Crystal & Space group & Case & Method & Result & measured \\
\hline
InPb2NbO6 & P4/mmm & - & DFT (PBE) & computed smallest valence-to-conduction band gap at the same k-point 1.687 eV & - \\
YH$_2$F & No. 123 & at 1.5 gigapascals & vdW-DF-C09 & V/N 18.7 Å³ per atom & - \\
Ge$_3$SSe$_2$ & No. 71 & - & DFT (PBE) & V/N 21.8 Å³ per atom & - \\
LiNbO3-type nickel titanate & - & - & DFT (PBEsol) & largest local magnetic moment (spin contribution) 1.355 μB & NiTiO3 (R-3): ordered moment 2.3 μB (for Ni, neutron diffraction) \\
Nb$_3$AsP$_2$ & No. 8 & +2.25% isotropic strain within the (001) plane & AM05 & mean density of states in a window of roughly ±0.4 eV centred on E$_F$ 0.300 states/eV per atom & - \\
WVS4 & P-6m2 & +4.5% shear strain between [0001] and [11-20] & DFT (PBEsol) & net spin moment 0.07 μB/atom & - \\
Nb$_3$SeI$_7$ & No. 186 & at 2 gigapascals & B3LYP & computed smallest valence-to-conduction band gap at the same k-point 1.698 eV & - \\
Mo4SSe7 & Pm & -1.5% biaxial strain in the (001) plane & r²SCAN+D3(BJ) & lattice parameter a 5.602 Å; b-axis lattice constant 3.235 Å; length of lattice vector c 13.03 Å; crystallographic density D$_x$ 6.814 g/cm^3; average nearest-neighbor distance ⟨d$_{NN}$⟩ 2.484 Å; shortest S–neighbor distance in the first coordination shell 2.394 Å & - \\